Simulation summary

compound  symmetry  case  method  result
intermetallic LaMg<sub>4</sub>Cu  #51  -  r²SCAN  cell volume per atom 23 Å^3/atom
intermetallic PdPtIn  #12  -  r²SCAN  Fermi-level DOS including spin-orbit effects 0.31 per eV per atom
intermetallic LaPd<sub>2</sub>Bi<sub>2</sub>  #129  -  r2SCAN+rVV10  mean Bader basin volume V<sub>Bader</sub> of La 24.8 Å3; mean Bader basin volume V<sub>Bader</sub> of Pd 22.1 Å3; mean Bader basin volume V<sub>Bader</sub> of Bi 26.8 Å3
silver cadmium aluminum telluride (AgCdAlTe<sub>3</sub>)  #8  -  r2SCAN+rVV10 shifted to the HSE06 gap  theoretical absorption edge offset above E<sub>g</sub> 0.28 eV; direct absorption edge (α = 10 μm⁻¹) 2.79 eV; direct absorption coefficient at 589 nm 3.2 per μm; ideal solar conversion efficiency of a 0.5 micron thick PV cell without phonon-assisted absorption 26.1 %
magnesium copper silicide (Mg<sub>2</sub>CuSi<sub>2</sub>)  #12  -  r²SCAN  (ρλ)_max (worst transport axis) 29.6 ×10⁻¹⁶ Ω m²
intermetallic Pd<sub>3</sub>Pt<sub>3</sub>In<sub>2</sub>  #47  -  r²SCAN  formation enthalpy -0.5 eV per atom
CrMoSe4  P-6m2  -  r2SCAN+rVV10  mean Bader basin volume V<sub>Bader</sub> of Cr 10.2 Å3; mean Bader basin volume V<sub>Bader</sub> of Mo 13.8 Å3; mean Bader basin volume V<sub>Bader</sub> of Se 24.9 Å3
barium yttrium platinum oxide (Ba<sub>8</sub>Y<sub>3</sub>Pt<sub>4</sub>O<sub>18</sub>)  #221  -  r²SCAN  theoretical energy gap for the semiconducting spin direction 0.78 eV
cesium thallium manganese iodide (CsTl<sub>2</sub>MnI<sub>8</sub>)  #10  -  r2SCAN+U+rVV10  μ_0M_s 0.12 T; spin polarization at E<sub>F</sub> 24 %
intermetallic Ca<sub>3</sub>Au<sub>4</sub>Zn<sub>4</sub>  #71  -  r²SCAN  interband ε<sub>2</sub> at 3 eV 4.8; interband ε<sub>2</sub> at 5 eV 5.2
TlBaMoF6  P-31c  -  r2SCAN+U  μ_0M_s 0.22 T
intermetallic Y<sub>2</sub>PdAu  #38  -  r²SCAN  electric field gradient V<sub>zz</sub> at Pd -6.31 ×10²¹ V/m²; asymmetry parameter of the electric field gradient at Pd 0.17; Pd quadrupolar coupling magnitude 101 MHz; highest Pd NQR frequency 30.0 MHz
La<sub>2</sub>Pd<sub>4</sub>As<sub>3</sub>P  #115  -  r²SCAN  Pd–As nearest-neighbor distance 2.47 Å; Pd–P nearest-neighbor distance 2.47 Å; La–As nearest-neighbor distance 3.27 Å
bismuth scandium oxide (BiScO<sub>4</sub>)  #13  -  r2SCAN shifted to the HSE06 gap  n<sub>∞</sub> 2.21; ε<sub>inf</sub> 4.91; index of refraction at 589 nm 2.34; birefringence in the long-wavelength limit 0.103; double refraction for 589 nm light 0.137; direct absorption edge (α = 1 μm⁻¹) 2.81 eV
intermetallic TiMn<sub>2</sub>Pt<sub>8</sub>  #12  -  r²SCAN  magnetization M 0.0 μB/atom
BaPtAuSb2  P21/m  121Sb Mössbauer spectrum  r2SCAN+rVV10  site-averaged isomer shift δ<sub>IS</sub> (rel. to InSb) -0.54 mm/s